Computed values

r2SCAN meta-GGA gives La4Se3SO4 [Cm] (remark: doubtful: it includes the strain energy of another functional's geometry) a formation energy of -2.89 eV/atom.
PBEsol+SOC gives the (0001) surface of Fe-Cu-Al compound FeCu₂Al₄ [R-3m] (t_film = 6.6 Å) a work function of 4.43 eV.
SG4 predicts that the La-Pt-Ag compound La₃Pt₇Ag₂ [C2/m] has a density of states within about 0.4 eV of the Fermi level of 0.574 states/eV per atom.
GGA-PBEsol gives the (010) surface of FeCo6Ga5 [Cmmm] (18.1 Å film) a mean distance to the nearest neighbour of 2.415 Å, a distance between the film's outermost nuclei of 16.48 Å and a shortest distance between two atoms of 2.338 Å.
HSE06 hybrid DFT predicts that a (100) film of HfNbAg (about 8 Å thick) has a density of states within about 0.2 eV of the Fermi level of 0.624 states/eV per atom.
MACE-MPA-0 (machine-learned potential) predicts that CoNi2Si6 [C2/m] has a volume of 13.3 Å³/atom.
HSE12s gives the (001) surface of MgB4 [Pnma] (14.8 Å film) a work function of 3.69 eV.
DFT-LDA predicts that the (010) surface of Ca-Au-Sn compound CaAu₃Sn₃ [P2₁/m] (t_film = 4.7 Å) (remark: doubtful) has a density of states within about 0.2 eV of the Fermi level of 0.347 states/eV per atom.
SCAN+rVV10 gives Ga₂InP₂Sb [Cm] a calculated band gap of 0.57 eV.
PBEsol+D3 gives the magnesium cadmium telluride MgCd₄Te₅ [R3m] (remark: doubtful: it includes the strain energy of another functional's geometry) a formation energy of -0.36 eV/atom.
GGA-PBEsol predicts that Zn substituting for Co in LaIrCoSi2 [I-4m2] (1 in 5) has a substitution energy of 1.05 eV.
r2SCAN meta-GGA predicts that the Rh-Pt compound RhPt [P4/nmm] has a formation energy of -0.03 eV/atom.